rhombohedral Al2PAs in R-3m, Sb_{As} center, 25% Sb by optB88-vdW → density of states within about 0.4 eV of the Fermi level 0.291 states/eV per atom
monoclinic TiTa3C3Si in Cm by PBEsol → density of states within about 0.2 eV of the Fermi level 0.342 states/eV per atom, shear modulus (Hill average) 101.2 GPa, Young's modulus (Hill average) 252.8 GPa, Poisson's ratio (Hill average) 0.249, longitudinal speed of sound in a polycrystal 5.338 km/s, transverse speed of sound in a polycrystal 3.085 km/s
CdSiP2 in I-42d, (110) surface, 6.0 Å film by HISS+SOC → ionization energy 6.0 eV
PbO in Pnma, sheet, 4 layers by LAK → ionization energy 4.6 eV
tetragonal SnZnCu2S4 in I-42m by HSE06 → calculated widest gap near the Fermi level 1.271 eV, calculated gap between filled and empty levels 1.271 eV
orthorhombic TiZr3N4 in Cmmm, Vac_{N} (q = 0) center (next to 1 Ti and 5 Zr), 32-atom cell, from the pure elements by r²SCAN → defect formation energy 3.5 eV
orthorhombic WV3 in Cmcm by v2-sregTM → density of states within about 0.2 eV of the Fermi level 1.324 states/eV per atom
AlNb2C MAX phase in P63/mmc, Pt_{Al} center, 1 in 8 by PBEsol (remark: doubtful) → substitution energy 0.2 eV
(100) tetragonal Cu2LuSi2 surface in I4/mmm, 3.9 Å film by HSEsol+SOC (remark: doubtful: it includes the strain energy of another functional's geometry) → surface energy 1.8 J/m2
hexagonal InNb4SiC2 in P-6m2, Si_{In} (q = 0) center, 32-atom cell by r2SCAN+SOC → density of states within about 0.4 eV of the Fermi level 0.430 states/eV per atom
trigonal TaSi2 in P3112, Bi_{Ta} center, 1 in 9 by MACE-MPA-0 (machine-learned potential) → substitution energy 5.8 eV
FePdNi4 in C2/m, (100) surface, 15.1 Å film by EAM (force field) → surface energy 1.9 J/m2